Task: estimate the r2SCAN+rVV10 result for Tl3ICl2 (Immm).
Answer: field gradient Vzz (I) 3.52 ×10²¹ V/m², field gradient's asymmetry (I) 0.69, quadrupole coupling size (I) 58.6 MHz, highest NQR line (I) 16.3 MHz, field gradient Vzz (Cl) 0.57 ×10²¹ V/m² and field gradient's asymmetry (Cl) 0.74